With PET-OMAD-S+D3(BJ) (machine-learned potential), we obtain for GaHg2AgTe4 in I-42m ((001) plane strained biaxially by +2.4%) a total energy per atom referenced to zero strain of 3.809 meV/atom and an average of the two in-plane principal stresses (tension taken as positive) of 0.762 GPa.
Calculations on ZnCd4MgS6 in P3m1 with r2SCAN yield a hole eff. mass (directional harmonic avg.) of 0.499 m_e.
With PBEsol, we obtain for Mg3Zn2S3Se2 in R3m (on the lattice of Cd3Zn2S3Se2) a lowest zone-centre optic mode frequency (negative when imaginary) of 34.49 cm-1, an average high-frequency dielectric constant of 5.304, a static refractive index n(0) averaged over directions of 2.303 and a refractive index difference n_e − n_o of -0.086.
With HSE06, we obtain for KGaSn in P63/mmc a volume per atom of 34 A^3/atom.
Calculations on Pt8Ta in I4/mmm (under uniaxial strain of +1.6% in the [100] direction) with HSE06 yield a theoretical bandgap energy of 0.0 eV.
Calculations on Al3NiCo2 in C2/m (biaxially strained by -4.5% in the (001) plane, cell otherwise fixed) with HSE06 yield an electronic DOS in a window of about ±0.2 eV centered on the Fermi energy of 0.197 states/eV per atom, a total energy per atom referenced to zero strain of 68.23 meV/atom and an average of the two in-plane principal stresses (tension taken as positive) of -23.27 GPa.
With PBEsol, we obtain for ordered Mg0.5Zn0.5O in Pmmn ((100) plane strained biaxially by +0.75%) a total energy per atom referenced to zero strain of 0.846 meV/atom and an average of the two in-plane principal stresses (tension taken as positive) of 2.536 GPa.
With r2SCAN, we obtain for AuLaSi2 in R-3m an electronic DOS in a window of about ±0.2 eV centered on the Fermi energy of 0.165 states/eV per atom, an average Fermi velocity of 4.957 10⁵ m/s, an intraband plasma frequency ω_p (isotropic average) of 2.258 eV, a bare in-plane plasma frequency ω_p,ab of 2.381 eV, an intraband plasma frequency ω_p (E ∥ c) of 1.990 eV and a directionally averaged resistivity–mean free path product of 54.06 10⁻¹⁶ Ω m².